DFT (PBEsol) run on diffusion of the interstitial C along the coincidence interface of Si-terminated NiSi2(111) with Si-terminated 3C-SiC(111), 9:13 heterointerface supercell, azimuthal angle 13.9°, misfit strain of 2.9% and 2.9% accommodated in SiC (remark: the same calculation in r2SCAN missed its lab check; an idealized interface; some host atoms leave their sites in the lowest form) finished: segregation energy referenced to the identical defect in bulk NiSi2 (negative values favor segregation) = -1.62 eV
DFT (PBEsol) run on diffusion of the interstitial F along the coincidence interface of Si-terminated NiSi2(111) with Ti-terminated TiN(111), 7:12 heterointerface supercell, azimuthal angle 10.9°, misfit strain of -2.8% and -2.8% accommodated in TiN (remark: the same calculation in r2SCAN missed its lab check; an idealized interface) finished: segregation energy referenced to the identical defect in bulk NiSi2 (negative values favor segregation) = -2.09 eV
DFT (r2SCAN) run on diffusion of the interstitial H along the Σ3 (111)[1-10] symmetric tilt grain boundary in fluorite NiSi2 (remark: not checked against measurements) finished: segregation energy referenced to the identical defect in bulk NiSi2 (negative values favor segregation) = -1.58 eV
RPBE run on diffusion of the Si vacancy along the coincidence interface of Si-terminated NiSi2(111) with Ta-terminated WC-type TaN(0001), matched at 7:12 surface cells, rotated by 10.9°, TaN strained by -1% and -1% (remark: the same calculation in r2SCAN missed its lab check; an idealized interface) finished: segregation energy referenced to the identical defect in bulk NiSi2 (negative values favor segregation) = -0.02 eV